First-principles data

Formula; Symmetry; System; Method; Separation of the palladium–silicon neighbours most extended by the load when sheared to 17.5% strain [Å]
dipalladium silicide; P6̄2m; Fe₂P structure, sheared on the (112̄0) plane in the [0001] direction, all other stresses zero; r²SCAN; 3.350